Crystal, System, Theory, Remark, Result
SiO2 on Si0.75Ge0.25(001) coherently strained to Si, "Si dangling bond (backed by two Si and one Ge, a centre of the Pb family) near the interface, 0.9 Å into the Si0.75Ge0.25 from interface 1, total charge 0, reaction: Si• + NH3 → Si-NH2 + H", r2SCAN+rVV10, "one path at one site in one model; the bonds that change differ from those named; the released atom ends up bonded, not free; may include a change elsewhere in the stack; the products have a lower arrangement; not checked against measurements", reverse barrier 0.53 eV
Si(111):H with one H per top Si, "etch step (*Si)GeCl3 + Cl(g) → *Si• + GeCl4(g) (Cl• breaking the last Ge-Si back bond, from the Ge side), lateral cell area of 1.15 nm²", r2SCAN+rVV10, this method missed its lab check on barriers; its electronic state is in doubt; semilocal DFT tends to lower or remove radicals' barriers; the saddle covers only a later part of the step; the saddle covers only part of the step, reverse barrier (from the adsorbed products) 0.59 eV